Calculations on the (010) surface of SiO2 in Pna21 (10.6 Å film) with HSE06@PBE yield an electron affinity of 3.77 eV. In experiments on SiO2 (amorphous), the electron affinity is 0.9 eV (300 K, approximate).